First-principles data

NiRu$_9$ [P$\bar{6}$m2] was studied in GFN1-xTB (tight binding), where its elastic modulus C$_{44}$ equals 41.15 GPa, its polycrystalline Poisson's ratio ν (Hill average) equals 0.300, its isotropic aggregate V$_P$ equals 4.973 km s⁻¹, its isotropic aggregate V$_S$ equals 2.656 km s⁻¹ and its Debye temperature from elastic constants equals 366.7 K.
Within SevenNet-l3i5 (machine-learned potential), AgCaLa [I4mm] is found to have an elastic modulus C$_{44}$ of 12.88 GPa, a polycrystalline Poisson's ratio ν (Hill average) of 0.302, an isotropic aggregate V$_P$ of 3.177 km s⁻¹, an isotropic aggregate V$_S$ of 1.692 km s⁻¹ and a Debye temperature from elastic constants of 177.6 K.